Computed values

formula; symmetry; system; method; theoretical band gap [eV]
CaN₆; Fddd; (100)-plane biaxial strain: -3.6%; DFT-PBEsol; 3.20